Computed values

Calculations on a sheet of alpha-PbO (space group P4/nmm) (1 layer) with LDA yield an electron affinity of 2.40 eV.